{"compound": "monoclinic ZrO2", "system": "substitutional H on the O site, at the 4e position with 3 Zr and 1 O nearest neighbours, average bond length 2.21 Å, under the growth conditions giving the lowest formation energy, Δμ(H) = -0.71 eV, Δμ(O) = -5.38 eV vs. the elemental references", "method": "r2SCAN with HSE06 band edges", "remark": "not checked against measurements", "formation energy E_f of the defect with charge +1 for a Fermi level at the top of the valence band [eV]": -3.60, "formation energy E_f of the defect with charge -1 for a Fermi level at the top of the valence band [eV]": 6.13, "formation energy with the Fermi level at midgap [eV]": -0.99}
{"compound": "zinc-blende SiC", "system": "substitutional Mg on the C site, growth conditions chosen to minimise the dopant's formation energy, chemical potentials of -0.31 eV (Mg) and -0.59 eV (C) referenced to the elements", "method": "r2SCAN with HSE06 band edges", "remark": "not converged with the cell's size; an unsure finite-size correction; not checked against measurements", "formation energy E_f of the defect with charge +4 for a Fermi level at the top of the valence band [eV]": 3.53, "formation energy E_f of the defect with charge +3 for a Fermi level at the top of the valence band [eV]": 4.28}
{"compound": "tetragonal GeO2", "system": "Ta interstitial, optimal growth conditions for doping, Ta at -4 eV on a chemical-potential scale where the pure element is 0", "method": "r2SCAN with HSE06 band edges", "remark": "a lower state may be missing; not checked against measurements", "formation energy E_f of the defect with charge +1 for a Fermi level at the top of the valence band [eV]": 6.16}
{"compound": "rhombohedral LaAlO3", "space_group": "No. 167", "system": "Pt interstitial, optimal growth conditions for doping, Pt at 0 eV on a chemical-potential scale where the pure element is 0", "method": "r2SCAN with HSE06 band edges", "remark": "a lower state may be missing; not checked against measurements", "formation energy E_f of the defect with charge +2 for a Fermi level at the top of the valence band [eV]": 2.00, "formation energy E_f of the defect with charge +1 for a Fermi level at the top of the valence band [eV]": 5.67, "formation energy E_f of the defect with charge 0 for a Fermi level at the top of the valence band [eV]": 9.09, "formation energy with the Fermi level at midgap [eV]": 7.32}
{"compound": "α-Ga2O3", "space_group": "No. 167", "system": "substitutional Ni on the Ga site, growth conditions chosen to minimise the dopant's formation energy, chemical potentials of -1.69 eV (Ni) and -3.53 eV (Ga) referenced to the elements", "method": "r2SCAN with HSE06 band edges", "remark": "not checked against measurements", "formation energy E_f of the defect with charge +2 for a Fermi level at the top of the valence band [eV]": -0.24, "formation energy E_f of the defect with charge +1 for a Fermi level at the top of the valence band [eV]": -0.85, "formation energy E_f of the defect with charge 0 for a Fermi level at the top of the valence band [eV]": 1.12, "formation energy E_f of the defect with charge -1 for a Fermi level at the top of the valence band [eV]": 3.44, "formation energy with the Fermi level at midgap [eV]": 1.12}
{"compound": "BN", "space_group": "F-43m", "system": "Si on B's site, in the growth that favours it most, with chemical potentials relative to the elements of 0 eV for Si and -0.4 eV for B", "method": "r2SCAN with HSE06 band edges", "remark": "not checked against measurements", "formation energy E_f of the defect with charge +1 for a Fermi level at the top of the valence band [eV]": -0.45, "formation energy E_f of the defect with charge -1 for a Fermi level at the top of the valence band [eV]": 11.19, "formation energy with the Fermi level at midgap [eV]": 2.44}
{"compound": "anatase TiO2", "space_group": "I41/amd", "system": "Cr on Ti's site, in the growth that favours it most, with chemical potentials relative to the elements of -4.49 eV for Cr and -7.8 eV for Ti", "method": "r2SCAN with HSE06 band edges", "remark": "not checked against measurements", "formation energy E_f of the defect with charge +2 for a Fermi level at the top of the valence band [eV]": -1.99, "formation energy E_f of the defect with charge +1 for a Fermi level at the top of the valence band [eV]": -0.84, "formation energy E_f of the defect with charge 0 for a Fermi level at the top of the valence band [eV]": 0.73, "formation energy E_f of the defect with charge -1 for a Fermi level at the top of the valence band [eV]": 2.83}
{"compound": "fluorite CaF2", "system": "C interstitial, μi = μi(pure element) for every species", "method": "HSE06 hybrid DFT", "remark": "a lower state may be missing; the guest may have taken a host atom's site; not checked against measurements", "formation energy E_f of the defect with charge +4 for a Fermi level at the top of the valence band [eV]": -6.76}